{"compound": "amorphous hydrogenated silicon carbonitride (a-SiCN:H) containing 39 at.% hydrogen (Si36N22C28H54 model)", "system": "reaction Si-CH3 + H2S → Si-SH + CH4 of one molecule with one Si-CH3 bond, at one 1.87 Å bond picked for a low transition state, with the attacked Si bonded to 1 N and 3 C, and the leaving C to 3 H and 1 Si at angles of 111°, 111° and 112° to the bond", "method": "transition-state theory on r²SCAN+rVV10", "remark": "not checked against measurements; the glass is a bond-switching model; the highest of 2 saddles; a higher saddle may lie on the way; no tunnelling or back reaction", "decadic logarithm of the kinetic prefactor in s⁻¹ with the zero-point vibrational term at 25 °C": 13.4, "base-10 logarithm of the unimolecular rate constant in s⁻¹ for reaction of the pre-reactive complex at 400 °C": 0.9, "log₁₀ k_eff (effective rate per bond in s⁻¹, equilibrium with 1 bar gas, 400 °C)": -4.2, "decadic logarithm of the kinetic prefactor in s⁻¹ with the zero-point vibrational term at 400 °C": 12.9, "base-10 logarithm of the unimolecular rate constant in s⁻¹ for reaction of the pre-reactive complex at 900 °C": 5.8, "log₁₀ k_eff (effective rate per bond in s⁻¹, equilibrium with 1 bar gas, 900 °C)": 0.3}
{"compound": "a-SiC:H with 42 at.% H (modeled as Si40C44H60)", "system": "reaction Si-Si + HF → Si-F + H-Si of one molecule with one Si-Si bond, at one 2.49 Å bond picked for a low product, with the attacked Si bonded to 1 H, 2 C and 1 Si, and the leaving Si to 3 C and 1 Si at angles of 98°, 107° and 135° to the bond", "method": "transition-state theory on r²SCAN+rVV10", "remark": "not checked against measurements; the glass is a bond-switching model; no tunnelling or back reaction", "decadic logarithm of the kinetic prefactor in s⁻¹ with the zero-point vibrational term at 25 °C": 13.5, "base-10 logarithm of the unimolecular rate constant in s⁻¹ for reaction of the pre-reactive complex at 400 °C": -2.0, "log₁₀ k_eff (effective rate per bond in s⁻¹, equilibrium with 1 bar gas, 400 °C)": -6.2, "decadic logarithm of the kinetic prefactor in s⁻¹ with the zero-point vibrational term at 400 °C": 12.6, "base-10 logarithm of the unimolecular rate constant in s⁻¹ for reaction of the pre-reactive complex at 900 °C": 3.9, "log₁₀ k_eff (effective rate per bond in s⁻¹, equilibrium with 1 bar gas, 900 °C)": -1.1}
{"compound": "amorphous Si28B6P4O75 (BPSG, 3 B : 2 P : 14 Si)", "system": "reaction P-O + HF → P-F + H-O of one molecule with one P-O bond, at one 1.56 Å bond picked as typical, with the attacked P bonded to 4 O, and the leaving O to 1 P and 1 Si at an angle of 134° to the bond", "method": "transition-state theory on r²SCAN+rVV10", "remark": "not checked against measurements; the glass is a bond-switching model; the highest of 2 saddles; the H passes by way of another atom; a higher saddle may lie on the way; no tunnelling or back reaction", "decadic logarithm of the kinetic prefactor in s⁻¹ with the zero-point vibrational term at 900 °C": 12.3}
{"compound": "OSG (SiCOH) with two methyl groups per three Si atoms (modeled as Si27C18O45H54)", "system": "reaction Si-CH3 + H2S → Si-SH + CH4 of one molecule with one Si-CH3 bond, at one 1.84 Å bond picked for a low transition state, with the attacked Si bonded to 3 O and 1 C, and the leaving C to 3 H and 1 Si at angles of 109°, 112° and 112° to the bond", "method": "transition-state theory on r²SCAN+rVV10", "remark": "not checked against measurements; the glass is a bond-switching model; no tunnelling or back reaction", "decadic logarithm of the kinetic prefactor in s⁻¹ with the zero-point vibrational term at 25 °C": 12.6, "base-10 logarithm of the unimolecular rate constant in s⁻¹ for reaction of the pre-reactive complex at 400 °C": -5.0, "log₁₀ k_eff (effective rate per bond in s⁻¹, equilibrium with 1 bar gas, 400 °C)": -10.3, "decadic logarithm of the kinetic prefactor in s⁻¹ with the zero-point vibrational term at 400 °C": 12.0, "base-10 logarithm of the unimolecular rate constant in s⁻¹ for reaction of the pre-reactive complex at 900 °C": 2.1, "log₁₀ k_eff (effective rate per bond in s⁻¹, equilibrium with 1 bar gas, 900 °C)": -3.5}